Computed values

wurtzite GaN, Ca_Ga-As_N associate, charge +2, spin 1/2, about C1 symmetry, nucleus: N with 3 Ga at 1.89 to 1.94 Å and 1 Ca at 2.17 Å, 3.13 Å from the atom with the most spin | PBEsol on HSE06 geometries | a_iso(¹⁴N) 6.69 MHz | dipolar hyperfine coupling T of ¹⁴N (A∥ = A_iso + 2T) 4.51 MHz | ¹⁴N NQCC -2.23 MHz | ∫(ρ↑ − ρ↓) dV over the atom's Voronoi cell 0.092 electrons
the reactant complex of the gas-phase protolysis Rh(hfac)(CO)2 + (CH3)3CNH2 → Rh((CH3)3CNH)(CO)2 + Hhfac, singlet; Hhfac: hexafluoroacetylacetone (enol), hfac: hexafluoroacetylacetonate | PBE0-D3(BJ)//ωB97X-D3(BJ) (remark: not checked against measurements) | enthalpy relative to the separated reactants at 298 K -44.4 kJ mol⁻¹
initially bare W(110) after adding 14.2 F per nm², one impact of a neutral 15 eV Ar atom, incident along the normal, aimed at a point 0.1 Å from the middle of the widest gap between the top atoms, on a line that passes 1.92 Å from F 1.6 Å above the top and 1.74 Å from F 1.2 Å above the top, slab at 0 K | DFT (r2SCAN) (remark: not checked against measurements; one trajectory, not a mean) | ΔE from the pre-impact slab and free projectile to the relaxed slab and everything that left it, at rest 0.64 eV
amorphous SiO2 with 4.1 OH/nm², band of the rock of CH3 bonded to O (6 modes per cell) at the reacting site after the step O-H* + Si(nPr)(OMe)3 → O-Si(OMe)3* + C3H8, simulation cell of 1.5 nm² | DFT (PBEsol) (remark: not checked against measurements; one small patch, and a learned potential made the glass; the product may have lower forms; rough, from few k-points) | infrared intensity per cell, sum of the two in-plane polarizations 250 km/mol
ferroelectric orthorhombic HfO2, Ti_Hf-N_O associate, charge 0, spin 1/2, on the O site with 3 Hf at a mean 2.10 Å, about C1 symmetry, nucleus: N with 1 Ti at 1.94 Å and 2 Hf at 2.26 Å, part of the defect and with the most spin | hybrid DFT (HSE06) (remark: this charge is never the stable one; the electron may be partly the host's own) | a_iso(¹⁴N) 21.4 MHz | dipolar hyperfine coupling T of ¹⁴N (A∥ = A_iso + 2T) 36.9 MHz | ¹⁴N NQCC 5.50 MHz | asymmetry parameter of the electric-field-gradient (EFG) tensor 0.08 | ∫(ρ↑ − ρ↓) dV over the atom's Voronoi cell 0.846 electrons | Ns↑ − Ns↓ in the atom's PAW sphere 0.018 electrons
Ru(0001)-(1×1)-H with H in all fcc hollows, N atom (in C12H31MoN4, which has no bond to the surface; bonded to H, 2 C and Mo) of reacted Mo(NtBu)2(NMe2)2 (turned into C12H31MoN4 (with H from the slab, with no bond to the surface)), surface coverage 0.63 nm⁻² | r2SCAN on r2SCAN+rVV10 geometries (remark: other products may be lower) | Bader effective charge of nitrogen in the ground state -1.22 e
CuAu-I ordered InGaAs2 (space group P-4m2), Sb_Ga center, ordered alloy, lowest-energy configuration for each charge state | DFT (r2SCAN) (remark: not checked against measurements) | lowest diagonal component of the elastic dipole tensor in its principal axes, for charge state +1 and a Fermi level at the valence band edge (positive if it swells the crystal) 5.9 eV | intermediate principal double-force moment of the defect (elastic dipole, positive = expansive), charge +1, Fermi level at the top of the valence band 9.3 eV | largest elastic dipole eigenvalue at charge +1, Fermi energy at the valence-band maximum (positive if the lattice expands) 9.3 eV
tetragonal SrTiO3 (space group I4/mcm), vanadium-on-Ti substitution, overall spin moment 0 μB when the defect charge is +1, 1 μB when it is 0 | DFT (r2SCAN) (remark: depends on the cell's size; may include a distortion of the host itself) | mass-weighted atomic displacement between the relaxed +1 and 0 charge states 2.14 amu^½ Å | ΔR_max between charge states +1 and 0 0.14 Å
Cr-segregated Mo(110)/3C-SiC(111) coincidence interface, Si-terminated, interfacial solute density of one atom per 0.84 nm², 6:5 surface cells in coincidence at 19.5°, SiC side strained by 2.3% and 0.2% | DFT (r2SCAN) (remark: not checked against measurements; an idealized interface, with no sites tried inside the SiC; includes a transfer of charge that parted faces wouldn't have) | surface segregation energy, substitutional solute in bulk Mo to the SiC fracture surface, negative if bound -0.52 eV
Al(111)/w-AlN(0001)/Al(111) capacitor in short circuit, 8 cation planes thick, fcc Al strained to fit the film, abrupt single-domain model, polarized from bottom to top, with one N vacancy in the layer of cation plane 3 from the bottom, one per 58 Å², neutral cell | r2SCAN+rVV10 (remark: not checked against measurements; an electrode reconstructed) | uncorrected E_vac relative to N2 at 0 K 5.80 eV | number of electrons accepted from the defect by the atoms of the bottom electrode itself, from Bader charge analysis 0.46 | number of electrons donated by the defect to the top electrode's own atoms (Bader analysis) -0.04
the reaction IrCl(CO)3* → IrCl(CO)2* + CO* on Si-terminated IrSi(011) (axes b < a < c) precovered with 3.8 N(CH3)2 per nm², 1.57 nm² cell | harmonic transition-state theory on RPBE//rev-vdW-DF2 (remark: it may split as it lands; the saddle has no imaginary mode on a rigid slab; may be too fast, as any rise to the separated fragments isn't counted; the reactant is unbound in this method, so this means little) | log10(kf/s⁻¹) at 200 °C 12.3 | log10(kf/s⁻¹) at 300 °C 12.3 | log10(kf/s⁻¹) at 400 °C 12.3
bare Si0.5Ge0.5(100) in the p(2×2) buckled-dimer reconstruction, C atom (in C6H18N3Sn; bonded to 3 H and N; one of 6 alike) of reacted Sn(NMe2)4 (split into C6H18N3Sn (on Ge and Si) and C2H6N (on Si)), surface coverage 0.82 nm⁻² | HSE06 ΔSCF on r2SCAN+rVV10 geometries (remark: its lab check passed, but had no case like this; one random arrangement of the alloy; other products may be lower) | C 1s binding energy (referenced to the vacuum level of the adsorbate-free surface, calibrated to one measured line) 290.44 eV
TaC (space group Fm-3m), vacancy-mediated migration of Fe, substitutional on the C site, paired with V_C | RPBE on r2SCAN geometries (remark: not checked against measurements) | Eb(solute–vacancy), with Eb > 0 for attraction 0.10 eV
gas-phase ligand exchange between WOF4 and SiH(CH3)3 to form WH(O)F3 and SiF(CH3)3 | r2SCAN-D4//ωB97X-D3(BJ) (remark: not checked against measurements) | 298 K reaction enthalpy -10.4 kJ mol⁻¹
c-Si, Sn_Si-Ga_Si associate, lowest formation energy configuration for each q | hybrid DFT (HSE06) | minimum principal component of the elastic dipole tensor for q = 0 (positive = expansive) 3.9 eV | second-largest principal component of the elastic dipole tensor for charge state 0 (positive if the defect expands the lattice) 11.7 eV | highest principal component of the elastic dipole tensor, P_max (charge state 0, positive for expansion of the host) 11.7 eV
anatase TiO2 (space group I41/amd), Cr on Ti's site, net spin 1 μB at charge +3 and 2 μB at charge +2 | HISS (remark: the same atoms are lower as another defect; the spin is unsure; such values missed their lab check) | vertical emission energy for recombination of a conduction band electron with the defect in charge state +3 2.48 eV
gas-phase dissociation BBr3(PMe3) → BBr2(PMe3) + Br | CCSD(T)//ωB97X-D3(BJ) (remark: not checked against measurements) | dissociation energy at 0 K 3.90 eV
H interstitial near the Ge(001) interface with GeO2, 7.7 Å into the Ge from interface 2, bonded to 2 Ge at charge +1, bonded to 1 Ge at charge -1 | hybrid DFT (HSE06) (remark: one site in one model; this method missed its lab check) | isotropic Ge-73 hyperfine coupling constant of the atom with the largest spin density, charge state 0 -99.7 MHz
a Si dangling bond (backed by three O) near the interface of SiO2 on Si(001) (model 2), 2.6 Å into the amorphous SiO2 from interface 1, total charge 0, reaction: Si-Cl + H2O → Si-OH + HCl | RPBE (remark: one path at one site in one model; not checked against measurements) | initial-state energy EIS referenced to the isolated neutral passivated dangling bond and H2O(g) 0.26 eV | E(TS) w.r.t. isolated passivated site (q = 0) + gas-phase H2O 1.51 eV | energy of the final state with respect to the neutral passivated site alone and a free H2O molecule -0.33 eV
gaseous AsMe2(NHtBu)⁺, doublet, cation of: (tert-butylamino)dimethylarsine | ωB97X-D3(BJ) | highest Hirshfeld spin population on one methyl ligand 0.10 | Hirshfeld spin population on the tert-butylamino group 0.39
Al(CH3)3* → Al(CH3)2* + CH3* on Cl-precovered (6.6 nm⁻²) Al/Co-terminated CoAl(110), A = 0.91 nm² | optB88-vdW//rev-vdW-DF2 (remark: the same calculation in rev-vdW-DF2 missed its lab check on clean surfaces' barriers; the saddle has no imaginary mode on a rigid slab; the layer rearranges into a higher form than its reference, and a lower one may exist; it binds differently on the clean surface; DFT didn't follow the whole path; the clean surface's value is doubtful) | change in apparent activation energy relative to the clean surface, both measured from the gas phase 0.94 eV
wurtzite AlN (space group P63mc), Zn on Al's site next to a vacancy of Al, net spin 3 μB at charge +1 and 2 μB at charge 0 | r2SCAN + one-dimensional multiphonon theory with HSE06 coupling (remark: the same atoms are lower as another defect; the spin is unsure; may be a broken-symmetry spin state; such values missed their lab check badly, and real capture can be far faster) | direct nonradiative multiphonon hole capture cross section at T = 300 K, initial charge state 0 3.5e-15 cm²
V_N–2F complex near the interface of Si3N4 on the polar Al0.25Ga0.75N faces, in Al0.25Ga0.75N, 1.4 Å from the metal-polar Al0.25Ga0.75N(0001)/Si3N4 interface (no. 1) | hybrid DFT (HSE06) (remark: one site in one model) | total spin magnetisation in charge state -1 0.00 μ_B
amorphous phase of In-Ga-Zn-O with 3:1:1 cation stoichiometry, In atom (bonded to 5 O; 3.24 Å from the defect) at an O vacancy holding one H (charge +1; as H on metal; the missing O was bonded to 2 In and 1 Ga; nearest metals Ga at 1.8 Å, In at 2.1 Å, In at 2.6 Å, In at 3.2 Å and In at 3.7 Å) | DFT (r2SCAN) (remark: not checked against measurements; a learned potential made the glass; without the cell's charged background, about 0.2 eV higher per unit of positive charge; with the core hole its sign may differ) | In 1s binding energy shift in the initial-state approximation, relative to the In mean in the pristine film 0.39 eV | initial-state In 1s core-level binding energy shift relative to the same atom in the defect-free structure 0.08 eV